DFT results

Compound & Space group & Theory & Result \\
\hline
Sr$_{2}$PdPt$_{3}$Ga$_{4}$ & P$\bar{4}$m2 & r2SCAN & electric field gradient V$_{zz}$ at Sr 1.39 ×10²¹ V/m²; EFG asymmetry parameter η at the Sr site 0.87; modulus of the strontium nuclear quadrupole coupling e²Qq/h 10.2 MHz; highest NQR transition frequency for Sr 1.60 MHz; electric field gradient V$_{zz}$ at Pd 10.6 ×10²¹ V/m²; EFG asymmetry parameter η at the Pd site 0.00 \\
Ni$_{2}$VSn & C2/m & r2SCAN & electric field gradient V$_{zz}$ at V 3.37 ×10²¹ V/m²; EFG asymmetry parameter η at the V site 0.06; modulus of the vanadium nuclear quadrupole coupling e²Qq/h 4.24 MHz; highest NQR transition frequency for V 0.909 MHz \\